{"compound": "MgGa2GeN4", "space_group": "Pmn21, no. 31", "system": "(210) slab", "method": "r2SCAN", "surface energy γ [J m⁻²]": 1.89}